Calculated properties

| compound | symmetry | system | method | remark | result |
|---|---|---|---|---|---|
| LuHgSeBr | Cmcm | - | r²SCAN+D4 | or more | hole mass in the heaviest direction 50 mₑ |
| HfSiTe (hafnium silicon telluride) | P4/nmm | wavelength: 633, thickness: 10 | DFT-PBEsol | - | yellowness b* -2; chroma C* 3; share of sunlight that a flat surface absorbs 53 %; transmittance of daylight through a film 10 nm thick 29 %; width of the hyperbolic range of photon energy 0.00 eV; contrast of the reflectance between polarisations at 633 nm 0 points |
| CaSn4 | I4/m | - | r²SCAN, from the optical spectrum | - | plasma energy of the free electrons 5.10 eV |
| Rb2PdH6 | Fm-3m | - | hybrid DFT (HSE06) | - | calculated least direct gap 4.50 eV |